Simulation summary

Calculations on a (10-10) film of Mg3Ir2PdIn3 (about 13 Å thick (on the ordered crystal's own axes), with Ga for the outermost In) with r2SCAN meta-GGA yield a WF of 4.06 eV.
Calculations on the (11-20) surface of TaNbW4 (P-3m1) (4.5 Å film) with DFT (PBEsol) yield a WF of 4.62 eV.
With r2SCAN+SOC, we obtain for the (11-20) surface of Sc4Pt2CuZn (R-3m) (11.5 Å film) a WF of 3.70 eV.
Calculations on the (100) tetragonal LaCu2P2 surface (I4/mmm, No. 139) (3.9 Å thin film) with DFT-LDA yield a WF of 3.95 eV.
With vdW-DF-cx, we obtain for a sheet of Hf2TaSe6 a WF of 4.96 eV.
With SOGGA, we obtain for a film, in (111) orientation, of Y2FeGa6 (approximately 15 Å thick, indexed in the ordered unit cell, with In on the outermost Ga sites) a WF of 4.27 eV.
With r2SCAN meta-GGA, we obtain for the (10-10) trigonal Zr2N surface (P-3m1, No. 164) (5.6 Å thin film) a WF of 3.17 eV.
With MGGAC, we obtain for the (10-10) hexagonal NiZn2Al6 surface (P-62m, No. 189) (6.0 Å thin film) a WF of 4.60 eV.